Crystal	Symmetry	Method	Remark	B0 [GPa]
PtYGe	P6_3mc	r²SCAN	doubtful	112
CoFeS2	P-4m2	rVV10	-	56
AgZrMg	P6_3/mmc	PET-MAD-S 1.6 (machine-learned potential)	-	78
CdMg2BN3	P6_3/mmc	SevenNet-0 (machine-learned potential)	-	87
ordered In0.2Al0.8Sb	Cm	HSE	-	54
CuLiSe	F-43m	SG4	-	65
Ni2PtFe	P4/mmm	GGA-PBEsol	-	235
YNb2Ge2	I4/mmm	PET-OMat-S (machine-learned potential)	-	122
MgIn3	Pm-3m	PET-OMAD-S (machine-learned potential)	-	44
ordered Mg0.25Cd0.5Zn0.25Se	R3m	SevenNet-0 (machine-learned potential)	-	47
Cu2CaSi	R-3m	PET-MAD-S 1.6 (machine-learned potential)	-	75
Cu2NiIr	P4mm	GGA-PBEsol	-	222